Computed values

| Compound | Space group | System | Functional | Remark | Result |
|---|---|---|---|---|---|
| orthorhombic ordered LaP0.25Sb0.25As0.5 | Cmmm | - | hybrid DFT (HSE06) | doubtful: it includes the strain energy of another functional's geometry | enthalpy of mixing ΔH_mix from the Cmmm end members La4PAs3 and La4PSb3 7.277 meV/atom |
| Cu2Cr3SbS8 | R-3m | - | PBEsol+DMFT | - | max. long-lived d moment (PM state) 3.085 Bohr magnetons; max. instantaneous d moment 3.318 Bohr magnetons |
| cubic Ni3InN | Pm-3m | P dopant on a N site (P_N), 25% P doping | DFT (r2SCAN) | - | D(E) averaged from about 0.4 eV below to about 0.4 eV above EF 0.417 states/eV per atom |
| FeRhS4 | P21/c | (001) surface, 11.0 Å film | DFT (r2SCAN) | - | magnetization M 0.17 Bohr magnetons per atom |